DFT results

With r2SCAN+rVV10//rev-vdW-DF2, we obtain for CCHCHO* → CCHCO* + H* on Ru(0001) (remark: the same calculation in rev-vdW-DF2 missed its lab check) an activation barrier from the adsorbed reactant of 0.31 eV.

With rev-vdW-DF2, we obtain for the reaction MoH2Cp2* → MoHCp2* + H* on Mo(110) precovered with 11.4 NH per nm² (cell cross-section 1.75 nm^2) (remark: this method missed its lab check on clean surfaces' barriers; it may split as it lands) an activation barrier from the adsorbed reactant of 1.80 eV.